* gaseous SiCl3(OiPr), name: trichloro(isopropoxy)silane: G0W0@ωB97X-D3(BJ)//ωB97X-D3(BJ) (remark: not checked against measurements) binding energy of occupied level 16 counted down from the HOMO, degenerate levels counted once 20.2 eV, binding energy of occupied level 17 counted down from the HOMO, degenerate levels counted once 22.9 eV, binding energy of occupied level 18 counted down from the HOMO, degenerate levels counted once 25.2 eV, binding energy of occupied level 19 counted down from the HOMO, degenerate levels counted once 25.5 eV, binding energy of occupied level 20 counted down from the HOMO, degenerate levels counted once 26.4 eV, binding energy of occupied level 21 counted down from the HOMO, degenerate levels counted once 31.9 eV